Simulation summary

1. zinc-blende SiGe [F-43m, cubic], substitutional Pd impurity at the Si site (Pd_Si), an ordered alloy, charge -1, spin 1/2, about C1 symmetry, nucleus: Pd with 4 Ge at 2.39 to 2.42 Å, part of the defect and with the most spin: PBEsol on HSE06 geometries (remark: transition-metal guests' couplings missed their lab check; not the lowest state that a search found; the ground state is unsure; sensitive to the k-mesh; the orbital term is left out, and may be large) A_iso(¹⁰⁵Pd) 0.05 MHz, b(¹⁰⁵Pd) [A∥ = a + 2b] -9.33 MHz